r2SCAN+D4 gives NbO2Br (No. 40) a magnetic moment of 0.00 μB per atom.

r2SCAN+D4 predicts that ICl (P21/c) has a magnetic moment of 0.00 μB per atom.

r2SCAN gives AsCl5 (Pmmn) a magnetic moment of 0.00 μB per atom.

r2SCAN+rVV10 predicts that NaAuTe2 (P4/mbm) has a magnetic moment of 0.00 μB per atom.

HSE06 predicts that KMgSb (No. 129) has a magnetic moment of 0.00 μB per atom.

r2SCAN gives Co2AsP3 (P21) a magnetic moment of 0.00 μB per atom.

r2SCAN predicts that ZnNi(CN)4 (No. 119) has a magnetic moment of 0.00 μB per atom.

r2SCAN+rVV10 gives LaCoC2 (No. 38) a magnetic moment of 0.00 μB per atom.

PBE predicts that ThRuC (No. 131) has a magnetic moment of 0.00 μB per atom.

PBEsol predicts that Mg2SbI (I-42d) has a magnetic moment of 0.00 μB per atom.

r2SCAN gives NaCaCu2Ge2 (No. 164) a magnetic moment of 0.00 μB per atom.

r2SCAN predicts that MgTiO(PO4)F (No. 19) has a magnetic moment of 0.00 μB per atom.

r2SCAN+rVV10 gives NaInCl2 (No. 123) a magnetic moment of 0.00 μB per atom.

r2SCAN gives BaPdGe (No. 198) a magnetic moment of 0.00 μB per atom.

r2SCAN gives Si(OH)F3 (C2221) a magnetic moment of 0.00 μB per atom.

r2SCAN+D4 gives HgIF (Cmc21) a magnetic moment of 0.00 μB per atom.

r2SCAN+rVV10 predicts that chalcopyrite CuBSe2 has a magnetic moment of 0.00 μB per atom.

r2SCAN+rVV10 gives LiPbSb2 (No. 129) a magnetic moment of 0.00 μB per atom.

HSE06 predicts that SrO (Pm-3m) has a magnetic moment of 0.00 μB per atom.

r2SCAN+rVV10 predicts that Pd2BiTe (No. 187) has a magnetic moment of 0.00 μB per atom.

r2SCAN predicts that Al4NbCN4 (No. 156) has a magnetic moment of 0.00 μB per atom.

HSE06 predicts that Li3CuS2 (No. 115) has a magnetic moment of 0.00 μB per atom.

r2SCAN gives Li2ZnAl2O5 (No. 4) a magnetic moment of 0.00 μB per atom.

r2SCAN predicts that Ca2WO5 (Pna21) has a magnetic moment of 0.00 μB per atom.